Ni (Fm-3m), non-close-packed step running along [11-2] on the (111) surface, no reconstruction, monolayer-high, from the (132) vicinal surface with 4.9 Å wide terraces by RPBE on rescaled PBEsol geometries (remark: such dipoles came out smaller than the few measured ones) -> step dipole per period along the edge (positive values lower the work function) 0.273 D
TiN (Fm-3m), [11-2]-oriented open step on the titanium-terminated (111) face, step one layer high on the unreconstructed (243) vicinal surface (terrace width 8.9 Å), edge termination lowest in PBEsol energy at midway μ, least-coordinated atom Ti, 3-fold, N-rich by 1 atom per period relative to bulk and terrace stoichiometry by RPBE on rescaled PBEsol geometries (remark: such dipoles came out smaller than the few measured ones) -> step dipole per period along the edge (positive values lower the work function) 0.890 D
W (Im-3m), step along [01-1] (that of faces tilted towards (111)) on the (211) surface, unreconstructed, one layer high, from the vicinal (855) surface with terraces 11.8 Å wide by r²SCAN+rVV10 on rescaled PBEsol geometries (remark: run without spin, though a magnetic state lies lower; such dipoles came out smaller than the few measured ones) -> step dipole per period along the edge (positive values lower the work function) 0.169 D